Computed values

Sr2MnFeO6 in P63/mmc, neutral O vacancy, O-rich / r²SCAN+U / defect formation energy 0.27 eV
BaZrTeO6 in P312, neutral O vacancy, O-rich / DFT (r2SCAN) / defect formation energy 3.22 eV
B1 Li1 O4 Si1 in Pc, no. 7, neutral Si-site vacancy, Si-rich / DFT (r2SCAN) / defect formation energy 13.74 eV
N2 Ni1 Th1 in P4/mmm, no. 123, neutral N-site vacancy, N-rich / DFT (r2SCAN) / defect formation energy 0.73 eV
zinc-blende ZnS in F-43m, no. 216, neutral Zn-site vacancy, Zn-rich / DFT (r2SCAN) / defect formation energy 4.65 eV
Ba2 Fe1 Nb1 O6 in Fm-3m, no. 225, neutral O-site vacancy, O-rich / DFT (r2SCAN) / defect formation energy 4.23 eV